DFT results

We ran r²SCAN on Cu2InAlO4 [P2/m] (+1% biaxial strain in the (100) plane) and found that its E_strained − E_unstrained is 1.529 meV atom⁻¹ and its mean in-plane stress (negative in compression) is 2.280 GPa. When digallium pentatelluride (Ga2Te5) [Cmc21] ([100] axis strained uniaxially by +0.8%) is calculated with rev-vdW-DF2, the E_strained − E_unstrained is 0.325 meV atom⁻¹ and the longitudinal stress in uniaxial tension (+) or compression (−) is 0.417 GPa. We ran PET-OMAD-S (machine-learned potential) on Ga8P7Sb [I-42m] (+1.6% biaxial strain in the (001) plane) and found that its E_strained − E_unstrained is 3.724 meV atom⁻¹ and its mean in-plane stress (negative in compression) is 1.737 GPa. We ran rev-vdW-DF2 on W4S4Te3Se [Cm] (-0.8% uniaxial strain along [010]) and found that its E_strained − E_unstrained is 0.839 meV atom⁻¹ and its longitudinal stress in uniaxial tension (+) or compression (−) is -1.545 GPa. We ran MACE-MPA-0 (machine-learned potential) on CrAu2Ni [I-4m2] (-3.6% uniaxial strain along [110], other dimensions held) and found that its E_strained − E_unstrained is 16.11 meV atom⁻¹ and its longitudinal stress in uniaxial tension (+) or compression (−) is -9.994 GPa. We ran PET-MAD-S 1.6 (machine-learned potential) on Cd2Zr3O8 [C2/m] ((010)-plane biaxial strain: +0.5%) and found that its E_strained − E_unstrained is 0.445 meV atom⁻¹ and its mean in-plane stress (negative in compression) is 1.037 GPa. When Ruddlesden–Popper Sr3V2O7 (+3.6% strain along [100], no Poisson relaxation) is calculated with CHGNet 0.3.0 (machine-learned potential), the E_strained − E_unstrained is 6.582 meV atom⁻¹ and the longitudinal stress in uniaxial tension (+) or compression (−) is 4.371 GPa. We ran WC on InAlS3 [R3c] (+1% biaxial strain in the (0001) plane) and found that its E_strained − E_unstrained is 2.133 meV atom⁻¹ and its mean in-plane stress (negative in compression) is 1.815 GPa.